Simulation summary

crystal & space group & case & theory & remark & result \\
\hline
ordered Ta₂.₇₅Nb₀.₂₅Cr & Pm3̄m & -1% axial strain in the [111] direction & MS-B86bl & - & density of states within about 0.4 eV of the Fermi level 1.206 states/eV per atom \\
TiSn₂NbSe₈ & P3m1 & -1% (0001) biaxial strain & r²SCAN+rVV10 & - & density of states within about 0.4 eV of the Fermi level 0.270 states/eV per atom; energy relative to the unstrained cell 2.232 meV/atom; mean in-plane stress, positive in tension -1.516 GPa \\
SrCuMnGe₂ & F222 & ordered variant in F222 & HSEsol & not the ground state & density of states within about 0.4 eV of the Fermi level 0.220 states/eV per atom; spin polarisation near the Fermi level 27.03 %; largest spin moment on one atom 3.950 μB \\
C₄H₁₂AuN₂O₆ & C2/c & - & AM05+SOC & - & density of states within about 0.4 eV of the Fermi level 0.111 states/eV per atom \\
SnPt₂SeS₂ & C2/m & - & PBEsol & - & density of states within about 0.4 eV of the Fermi level 0.331 states/eV per atom; shear modulus (Hill average) 21.06 GPa; Young's modulus (Hill average) 54.46 GPa; Poisson's ratio (Hill average) 0.293; longitudinal speed of sound in a polycrystal 2.820 km/s; transverse speed of sound in a polycrystal 1.526 km/s \\
ordered Fe₂CoSn₀.₂₅Ge₀.₇₅ & P4̄3m & - & PBEsol & - & density of states within about 0.4 eV of the Fermi level 0.689 states/eV per atom; spin polarisation near the Fermi level -7.46 %; shear modulus (Hill average) 84.03 GPa; Young's modulus (Hill average) 223.0 GPa; elastic constant C11 270.5 GPa; elastic constant C12 186.7 GPa \\
Mn₄Fe₂Pd₂CoNi₃ & I4mm & - & r2SCAN & - & density of states within about 0.4 eV of the Fermi level 0.451 states/eV per atom; spin polarisation near the Fermi level -42.05 %; largest spin moment on one atom 3.872 μB \\
Ni6PtGe4 & P3m1 & +3% shear strain between [11-20] and [0001] & r2SCAN & - & density of states within about 0.4 eV of the Fermi level 0.558 states/eV per atom; energy relative to the unstrained cell 1.187 meV/atom; shear stress 1.004 GPa \\
SnPt2MoTe8 & P2/m & - & rev-vdW-DF2 & - & density of states within about 0.4 eV of the Fermi level 0.585 states/eV per atom \\
MnFe2PtPd2 & P4mm & on the lattice of MnFe2PtNi2 & PBEsol & - & density of states within about 0.4 eV of the Fermi level 0.965 states/eV per atom; largest spin moment on one atom 2.755 μB \\
Mn₂Ge & P6₃/mmc & spins antiparallel between neighbouring (112̄0) planes & r2SCAN & - & density of states within about 0.4 eV of the Fermi level 0.666 states/eV per atom; largest spin moment on one atom 2.800 μB \\
VSi₂C₃ & Cmc2₁ & ordered Cmc21 structure with 44% unlike-atom pairs & r²SCAN+rVV10 & - & density of states within about 0.4 eV of the Fermi level 0.292 states/eV per atom; spin polarisation near the Fermi level 89.80 %; largest spin moment on one atom 1.025 μB \\